DFT results

Formula, Functional, Result
intergranular boundary parallel to (11-24) in Ru, PET-MAD (a learned potential), boundary energy 1.69 J/m²; excess volume 0.334 Å
"a Σ5 twist (100) grain boundary in Mo, second form", "r²SCAN (VASP, on a learned potential's structure, coarse mesh)", boundary energy 2.53 J/m²